Calculated properties

Cu$_{2}$WS$_{4}$, two-dimensional structure, +4% in-plane biaxial strain by WC → IP 5.75 eV
HfZrS2Se2, sheet, -1% biaxial strain in its plane by revPBE → IP 5.67 eV